| Compound | System | Theory | Remark | QCC C_Q for Zn-67 [MHz] |
|---|---|---|---|---|
| amorphous InGaZnO4 | Zn atom (bonded to 4 O; 3.84 Å from the defect) at interstitial H (charge +1; as a hydroxyl; nearest metals Zn at 2.5 Å, Zn at 2.5 Å, In at 2.6 Å, Zn at 2.7 Å and Ga at 3.1 Å) | HSE06 on r2SCAN geometries | such values missed their lab check; a learned potential made the glass; includes a lasting rearrangement of the glass | 23.0 |